{"compound": "Nb-Ni compound NbNi7", "space_group": "Fm-3m", "method": "MACE-MPA-0 (machine-learned potential)", "G_Hill [GPa]": 88.82, "Young's modulus (Voigt–Reuss–Hill average) [GPa]": 234.3, "elastic modulus C11 [GPa]": 287.1, "elastic modulus C12 [GPa]": 180.5, "elastic modulus C44 [GPa]": 125.0, "Poisson's ratio (Voigt–Reuss–Hill average)": 0.319}
{"compound": "Ti-Ru compound TiRu3", "space_group": "Pm-3m", "method": "PBEsol+SOC", "remark": "doubtful", "G_Hill [GPa]": 116.4, "Poisson's ratio (Voigt–Reuss–Hill average)": 0.314, "longitudinal sound speed in the polycrystalline material [km s⁻¹]": 6.371, "transverse acoustic velocity vT in polycrystalline form [km s⁻¹]": 3.317, "θD^el [K]": 460.9}
{"compound": "Ta-Pd compound TaPd7", "space_group": "Fm-3m", "method": "PET-MAD-S 1.6 (machine-learned potential)", "G_Hill [GPa]": 74.87, "Young's modulus (Voigt–Reuss–Hill average) [GPa]": 197.6, "elastic modulus C11 [GPa]": 242.1, "elastic modulus C12 [GPa]": 153.2, "elastic modulus C44 [GPa]": 106.2, "Poisson's ratio (Voigt–Reuss–Hill average)": 0.320}
{"compound": "LaRuSi2", "space_group": "Cmcm", "method": "SevenNet-0 (machine-learned potential)", "G_Hill [GPa]": 36.37, "Young's modulus (Voigt–Reuss–Hill average) [GPa]": 97.55, "Poisson's ratio (Voigt–Reuss–Hill average)": 0.341, "longitudinal sound speed in the polycrystalline material [km s⁻¹]": 4.848, "transverse acoustic velocity vT in polycrystalline form [km s⁻¹]": 2.380, "θD^el [K]": 297.4}
{"compound": "CdSnTe2 (cadmium tin telluride)", "space_group": "P4/mmm", "method": "PET-OMat-S (machine-learned potential)", "G_Hill [GPa]": 20.88, "Young's modulus (Voigt–Reuss–Hill average) [GPa]": 53.66, "elastic modulus C11 [GPa]": 67.48, "elastic modulus C12 [GPa]": 37.84, "elastic modulus C13 [GPa]": 20.22, "elastic modulus C33 [GPa]": 83.03}
{"compound": "Y-Pd-Mg compound Y3PdMg2", "space_group": "P4/mmm", "method": "PET-OMat-S (machine-learned potential)", "G_Hill [GPa]": 20.99, "Young's modulus (Voigt–Reuss–Hill average) [GPa]": 55.27, "elastic modulus C11 [GPa]": 78.30, "elastic modulus C12 [GPa]": 42.27, "elastic modulus C13 [GPa]": 42.39, "elastic modulus C33 [GPa]": 52.58}
{"compound": "In5GaAs4Sb2", "space_group": "P3m1", "method": "DFT-PBEsol", "G_Hill [GPa]": 25.07, "Young's modulus (Voigt–Reuss–Hill average) [GPa]": 64.65, "elastic modulus C11 [GPa]": 88.36, "elastic modulus C12 [GPa]": 33.19, "elastic modulus C13 [GPa]": 29.60, "elastic modulus C33 [GPa]": 99.46}
{"compound": "Mn4FeCoAl6", "space_group": "Amm2", "method": "PET-OMat-S (machine-learned potential)", "G_Hill [GPa]": 60.55, "Young's modulus (Voigt–Reuss–Hill average) [GPa]": 159.7, "Poisson's ratio (Voigt–Reuss–Hill average)": 0.318, "longitudinal sound speed in the polycrystalline material [km s⁻¹]": 6.409, "transverse acoustic velocity vT in polycrystalline form [km s⁻¹]": 3.308, "θD^el [K]": 476.2}